crystal & symmetry & case & method & remark & result \\
\hline
aqueous [Ag(C3H4N2)2]⁺ ion & - & linear, singlet, ligand bound by 2 ring N, protonated at ring N ×2; ligand, in any protonation state: imidazole & B3LYP-D4/C-PCM with no outer waters & - & r(Ag–N_ring) 2.095 Å \\
GaN & P63mc & interstitial Be at the threading mixed (a+c) dislocation, Burgers vector 1/3⟨11-23⟩, line along [0001], glide plane (1-100), lowest core structure found, one defect per 10.4 Å of line & DFT (r2SCAN) & this method missed its lab check in Si; may not be converged with the cell's size; the clean core glided as it trapped holes & segregation energy to the dislocation with E_F at VBM + 0.5 eV, sign chosen so that positive means attraction 3.57 eV; segregation energy to the dislocation with E_F at VBM + 1.99 eV, sign chosen so that positive means attraction 5.47 eV \\
monoclinic hafnium(IV) oxide & #14 & oxygen–tin complex (O_i–Sn_Hf), charge -1, spin 1/2, about C1 symmetry, nucleus: O with 3 Hf at 2.04 to 2.10 Å, 4.45 Å from the atom with the most spin & DD-PBE0 on HSE06 geometries & this charge is never the stable one & ¹⁷O isotropic hyperfine coupling constant -4.84 MHz; electron–nuclear dipolar coupling constant T for ¹⁷O (A∥ = A_iso + 2T) -3.04 MHz; ¹⁷O quadrupole coupling constant -0.80 MHz; Voronoi spin population of the atom 0.017 electrons \\
α-cristobalite SiO2(101) surface with 4.9 single silanol groups/nm² & - & reaction O-WCl5* + H2O → O-WCl4(OH)* + HCl (co-reactant's ligand exchange; following O-H* + WCl6 → O-WCl5* + HCl; the grafted W is bonded to one O of the surface), simulation box cross-sectional area: 1.63 nm2 & r2SCAN+rVV10 & - & ZPE correction to the activation energy relative to the adsorbed state -0.01 eV; zero-point energy correction to the transition-state energy relative to the separated reactants 0.10 eV; zero-point energy correction to the adsorption energy before reaction 0.11 eV; reaction zero-point energy change ΔZPE (infinitely separated reactants to infinitely separated products) -0.06 eV \\
V_Si near the interface of SiO2 on the 4H polytype of SiC, (11-20) face & - & on the 4H-SiC side, 2.3 Å from interface 1, site with 4 C nearest neighbors & TASK & one site in one model; shallow levels aren't counted; the defect moves or rebonds away from this site; its rebonding leaves an atom further out short of a bond; a broken-symmetry spin state & most stable defect charge state at the valence-band edge of 4H-SiC 2 e; stable charge state for E_F at the 4H-SiC conduction band minimum -3 e \\
β-Si3N4(0001) with 6.0 NH2 and 6.0 NH per nm² & - & band of the antisymmetric C-H stretch of CH2 bonded to C and N (mixed with the C-H stretch of CH3 bonded to N; one mode per cell) at the reacting site before the step N-Hf(NH2)(NEtMe)2* + NH3 → N-Hf(NH2)2(NEtMe)* + HNEtMe (earlier: Hf(NEtMe)4 binds at N-H and loses NEtMe as HNEtMe, then NH3 replaces the grafted group's NEtMe with NH2, releasing HNEtMe), 1.5 nm² cell & DFT-PBEsol & such values missed their lab check in r2SCAN+rVV10 & vibrational frequency in the harmonic approximation 2824 cm⁻¹ \\
hexagonal lanthanum sesquioxide & - & silicon–nitrogen complex (Si_La–N_O), charge-state-specific ground-state geometry & hybrid DFT (HSE06) & not checked against measurements & V_rel (q = -2, E_F = VBM) 8.4 Å³; relaxation volume for q = -2, E_F at the CBM 6.7 Å³; change in formation energy per unit tensile biaxial strain in the (001) plane for charge state -2 with the Fermi level at the valence band maximum -75 meV/%; minimum ∂E_form/∂ε over orientations, uniaxial tension along [100] with lateral relaxation, charge state -2, Fermi level at E_v -26 meV/%; formation energy change per unit tensile strain under [100] uniaxial stress, highest value over orientations, q = -2, E_F at the valence band maximum -5 meV/% \\
(CH3)3CNH2 coadsorbed with acac on Rh(111) (acac preadsorbed at 1.9 nm⁻²) & - & 1.57 nm² cell, acac: acetylacetonate & RPBE//rev-vdW-DF2 & the same calculation in rev-vdW-DF2 missed its lab check on clean surfaces & binding energy to the surface (negative if bound) 0.14 eV \\
polar Pca2₁ ZrO2 containing Zn on 3.12% of cation sites together with compensating O-site vacancies on 1.56% of O sites & - & (111) film, in-plane biaxial strain +2%, a single quasi-random Zr31ZnO63 configuration, best (lowest) unconstrained path found for reversing P in 32 f.u. & DFT (r2SCAN) & not checked against measurements & ferroelectric switching barrier 10.3 meV per formula unit \\
the reaction MoCp(CO)2(NO)* → Mo(cyclo[CCHCHCHCH])(CO)2(NO)* + H* on Mo(321) precovered with 6.6 CO per nm² & - & 1.67 nm² cell & harmonic transition-state theory on RPBE//rev-vdW-DF2 & may be too fast, as any rise to the separated fragments isn't counted & log10(k_f/s⁻¹) at 200 °C -6.3; log10(k_f/s⁻¹) at 300 °C -3.0; log10(k_f/s⁻¹) at 400 °C -0.7; log10 of the reactive sticking coefficient at 300 °C, neglecting site blocking by the layer -11.5 \\
α-tin(II) oxide & #129 & vacancy–sodium complex (V_O–Na_Sn), q = +1 & DFT (r2SCAN) & such values missed their lab check, which had only other elements & average initial-state Sn 3d core-level shift (CLS, binding-energy scale) from pristine bulk for 2 atoms in the shell 4.7 Å from the defect center, higher in value of the shell's 2 environments 0.18 eV; Sn 3d E_B(defective) − E_B(pristine) in the initial-state picture for an atom 5.4 Å from the defect centre 0.32 eV; Sn 3d E_B(defective) − E_B(pristine) in the initial-state picture for an atom 5.5 Å from the defect centre 0.27 eV \\
a-InGaZnO4 surface at a coverage of 6.9 OH/nm² & - & band of the Si-H stretch of SiH2 bonded to N and O (the higher in wavenumber of 2 such; one mode per cell) at the reacting site before the step O-SiH2(NHtBu)* + H2O → O-SiH2(OH)* + tBuNH2 (earlier: SiH2(NHtBu)2 binds at O-H and loses NHtBu as tBuNH2), computational cell 1.2 nm² in area & DFT-PBEsol & not checked against measurements; one small patch, and a learned potential made the glass & absolute IR intensity A per cell (E-field perpendicular to the surface) 24 km/mol \\